Task: estimate the PBEsol result for the Pt2HfIn(331) surface in #225.
Answer: specific surface energy 1.5 J/m^2

Q: What does PBEsol give for Ta7WSi16 in #152?
A: The heat of formation is -0.6 eV/atom.

Q: What does r²SCAN give for the HfSb2O5(001) surface in #60?
A: The specific surface energy is 0.4 J/m^2.

Q: What does r²SCAN give for Fe2Pd in Fd-3m?
A: The net spin moment is 2.0 Bohr magnetons per atom.